cubic MoMnFeAl intermetallic (space group F-43m) by r²SCAN -> bulk modulus 250 GPa
Y6Al2C (space group Fm-3m) by PET-OMat-S (machine-learned potential) -> bulk modulus 57 GPa
tetragonal FeNi$_{4}$ intermetallic (space group I4/m) by MACE-MPA-0 (machine-learned potential) -> bulk modulus 202 GPa
orthorhombic hafnium zirconium aluminum arsenide Hf$_{4}$Zr$_{2}$AlAs$_{2}$ (space group Amm2) by GGA-PBEsol -> bulk modulus 133 GPa
tetragonal silver cadmium aluminum telluride AgCd$_{2}$AlTe$_{4}$ (space group I-42m) by r²SCAN -> bulk modulus 44 GPa
orthorhombic Sc$_{6}$Ru$_{3}$Ir$_{2}$ intermetallic (space group Immm) by GGA-PBEsol -> bulk modulus 138 GPa
TaSn3S2Se6 (space group P2/m) by rVV10 -> bulk modulus 33 GPa
tetragonal Fe$_{5}$Co$_{3}$Pd$_{2}$ intermetallic (space group P4/mmm) by PET-OMat-S (machine-learned potential) -> bulk modulus 168 GPa
ScInGaCrO6 (space group R3) by GGA-PBEsol -> bulk modulus 198 GPa
Sc6Zn2CS (space group C2/m) by r²SCAN -> bulk modulus 82 GPa
orthorhombic tantalum niobium manganese boride TaNbMnB$_{4}$ (space group Imm2) by MACE-MPA-0 (machine-learned potential) -> bulk modulus 268 GPa
monoclinic ordered Ga$_{0.5}$Al$_{0.25}$In$_{0.25}$Te$_{0.375}$Se$_{0.125}$S$_{0.5}$ (space group Cm) by PET-OMat-S+D3(BJ) (machine-learned potential) -> bulk modulus 29 GPa